| crystal | symmetry | system | theory | result |
|---|---|---|---|---|
| cobalt nickel silicide CoNi3Si4 | Pm | (011) facet | DFT (r2SCAN) | r²SCAN ΔE_ads(H) -0.70 eV; r2SCAN E_ad(NH2) -1.13 eV; E_ads(H) − E_ads(NH2) (r²SCAN) 0.43 eV |
| La-Tl compound La3Tl | Pm-3m | (111) facet | DFT (r2SCAN) | r²SCAN ΔE_ads(H) -0.93 eV; r2SCAN E_ad(NH2) -1.37 eV; E_ads(H) − E_ads(NH2) (r²SCAN) 0.44 eV |
| Na2Bi | Immm | (110) surface, slab: large | DFT (r2SCAN) | r²SCAN ΔE_ads(H) 0.11 eV; r2SCAN E_ad(CH3) 1.05 eV; E_ads(H) − E_ads(CH3) (r²SCAN) -0.94 eV |
| tsumoite (BiTe) | - | (0001) facet | DFT (r2SCAN) | r²SCAN ΔE_ads(H) 1.11 eV |
| tantalum niobium carbide TaNbC2 | R-3m | (10-14) facet | DFT (r2SCAN) | r²SCAN ΔE_ads(H) 0.03 eV |
| Ni-Mn-Ga compound Ni2MnGa | I4/mmm | (112) facet | DFT (r2SCAN) | r²SCAN ΔE_ads(H) -0.80 eV; r²SCAN ΔE_ads(O) -0.38 eV; hydrogen adsorption energy minus oxygen adsorption energy with the r2SCAN meta-GGA functional -0.42 eV |
| Ta-Mn-Ru compound Ta5MnRu6 | Immm | (001) facet | DFT (r2SCAN) | r²SCAN ΔE_ads(H) -0.87 eV; r2SCAN E_ad(CO) -2.42 eV; E_ads(H) − E_ads(CO) (r²SCAN) 1.55 eV |
| Ti2CN(10-14) surface | R-3m | - | DFT (r2SCAN) | r²SCAN ΔE_ads(H) 0.09 eV; r²SCAN ΔE_ads(N) 0.16 eV; hydrogen adsorption energy minus nitrogen adsorption energy with the r2SCAN meta-GGA functional -0.076 eV |